Formula  System  Theory  Remark  Result
YSb in contact with AlGaN2(0001)  -  r2SCAN with HSE06 band edges  this method failed its lab check  n-type SBH 1.37 eV; p-type SBH 2.82 eV
Pd(111) on Ta3N5(110) (pseudobrookite structure)  -  r2SCAN+rVV10 with HSE06 band edges  -  n-type SBH 0.87 eV
monolayer WSSe (Se side down) on NbN(100)  -  r2SCAN+rVV10 with HSE06 band edges  this method failed a lab check: a barrier's change between two contacts, against spectra  n-type SBH 0.343 eV; p-type SBH 1.587 eV
Cu3Be on amorphous SiO2  -  r2SCAN meta-GGA  a learned potential made the glass  effective work function of the metal on the dielectric 4.065 eV; vacuum WF of the gate electrode with the dielectric removed 4.296 eV; rigid work of separation 0.523 J m⁻²
BeTe(110)/InP(110) heterojunction  -  r2SCAN+rVV10 with dielectric-dependent hybrid r2SCAN band edges  -  Ev(BeTe) - Ev(InP) -0.04 eV
Ti3Ir in contact with F-terminated diamond(100)  -  r2SCAN meta-GGA  -  interfacial energy -1.97 J m⁻²
interface between amorphous B0.9Ti0.1O1.55 and GaP  -  r2SCAN with hybrid band edges  a learned potential made the glass; this method failed its lab check  Ec(B0.9Ti0.1O1.55) - Ec(GaP) 2.242 eV; Ev(GaP) - Ev(B0.9Ti0.1O1.55) 4.193 eV
ZrO2(101) (tetragonal zirconia type)–Cu3Au(111) interface  -  r2SCAN+rVV10 with HSE06 band edges  -  n-type SBH 1.81 eV
film of NdSb(100) on Ba2ZrO4(001)  -  r2SCAN+rVV10 with HSE06 band edges  this method failed a lab check: a barrier's change between two metals on one substrate; 4f levels left out  n-type SBH 1.10 eV; p-type SBH 3.51 eV
AlInP2(112) [zincblende (110)]/Bi2MoO6(100)  -  r2SCAN+rVV10  -  W_sep 1.22 J m⁻²; minimum atom–atom distance between film and substrate 1.80 Å; interface dipole (ID) 0.10 eV
Y-for-Pt substitution at the PtSi/Si interface, PtSi(110) ∥ Si(111)  0.65×10¹⁴ atoms/cm²  r2SCAN meta-GGA  another sort of site lies lower; an idealized interface; this method failed its lab check  segregation energy from bulk PtSi -1.93 eV; n-SBH shift relative to the undoped interface -0.03 eV
P-4m2 InGaAs2(100) [zincblende (110)] on Cmc21 Sr2Nb2O7(010)  -  r2SCAN+rVV10 with HSE06 band edges  -  Ev(InGaAs2) - Ev(Sr2Nb2O7) 3.82 eV; Ec(InGaAs2) - Ec(Sr2Nb2O7) 0.32 eV
Ag3AsS4(010)/ZrS2(0001) heterojunction  -  r2SCAN+rVV10 with HSE06 band edges  -  Ev(Ag3AsS4) - Ev(ZrS2) 0.89 eV; Ec(Ag3AsS4) - Ec(ZrS2) 0.81 eV
interface between amorphous Zr0.8Sr0.2O1.1N0.47 and GaN  -  r2SCAN with hybrid band edges  a learned potential made the glass; this method failed a lab check: barrier for electrons  Ec(Zr0.8Sr0.2O1.1N0.47) - Ec(GaN) 1.219 eV
interface between amorphous TaYO4 and GaSb  -  r2SCAN with hybrid band edges  a learned potential made the glass; this method failed its lab check  Ec(TaYO4) - Ec(GaSb) 1.841 eV; Ev(GaSb) - Ev(TaYO4) 3.574 eV
Zr(0001) on SrHfO3(001) (orthorhombic perovskite structure)  -  r2SCAN+rVV10  -  film–substrate separation 1.34 Å